## (101̄4) surface of MgCl₂, ligand transfer Cl* + CH3COOH → CH3COO* + HCl, which hands CH3COO to a top Mg atom (originally bonded to 5 Cl), 1.56 nm² surface cell
r2SCAN+rVV10 results
zero-point correction to the activation barrier (from the adsorbed state): -0.12 eV
zero-point correction to the transition-state energy (relative to the separated reactants): -0.07 eV
zero-point correction to the adsorption energy before reaction: 0.05 eV
zero-point correction to the reaction energy (from the separated reactants to the separated products): -0.12 eV

## alpha-cristobalite SiO₂ (101) surface bearing 4.9 F per square nanometre, ligand transfer F* + ZrCl4 → Cl* + ZrFCl3, which hands Cl to a top Si atom (originally bonded to 3 O and 1 F), 1.63 nm² surface cell
r2SCAN+rVV10 results
zero-point correction to the activation barrier (from the adsorbed state): -0.01 eV
zero-point correction to the transition-state energy (relative to the separated reactants): 0.00 eV
zero-point correction to the adsorption energy before reaction: 0.01 eV
zero-point correction to the reaction energy (from the separated reactants to the separated products): -0.02 eV

## clean Pt(111), reaction NH2* → NH* + H* (ligand's decomposition on a metal; following NH3 → NH2* + H), 1.07 nm² surface cell
r2SCAN+rVV10 results
remark: its electronic state is in doubt
zero-point correction to the activation barrier: -0.19 eV
zero-point correction to the reaction energy: -0.13 eV

## clean InN(10-10), reaction AlCl3(g) → AlCl2* + Cl* (dissociative adsorption; AlCl2 goes to the N atom and Cl to the In atom) at two bonded surface atoms (bare In and bare N), 1.61 nm² cell
r2SCAN+rVV10 results
remark: the saddle may be that of another motion
zero-point correction to the activation barrier (from the adsorbed state): -0.01 eV
zero-point correction to the transition-state energy (relative to the separated reactants): 0.03 eV